First-principles data

Within DFT-PBEsol, Nb2W2MoC5 (P3m1) (remark: without LO-TO splitting) is found to have a highest zone-center phonon of 730 cm-1. stannite-type ZnCu₂SiSe₄ was studied in DFT-PBEsol (remark: without LO-TO splitting), where its highest zone-center phonon equals 397 cm-1. Mg3CdTeS3 (R3m) (+1% uniaxial strain along [11-20], other dimensions held) was studied in DFT-PBEsol (remark: without LO-TO splitting), where its highest zone-center phonon equals 313 cm-1. Within DFT-PBEsol, Hf2N2Se (P63/mmc) (+1.5% biaxial strain in the (0001) plane) (remark: without LO-TO splitting) is found to have a highest zone-center phonon of 636 cm-1. Within DFT-HSE06, orthorhombic WMoB (Cmcm) (remark: without LO-TO splitting) is found to have a highest zone-center phonon of 671 cm-1. AgTlSe2O8 (C2/m) was studied in DFT-r2SCAN (remark: without LO-TO splitting), where its highest zone-center phonon equals 937 cm-1. tetragonal Pd₂Ti (I4/mmm) was studied in MEAM (force field) (remark: without LO-TO splitting), where its highest zone-center phonon equals 273 cm-1. Within DFT-PBEsol, tetragonal Ag₂LaGeSi (I4mm) (-1.2% biaxial strain in the (001) plane) (remark: without LO-TO splitting) is found to have a highest zone-center phonon of 358 cm-1.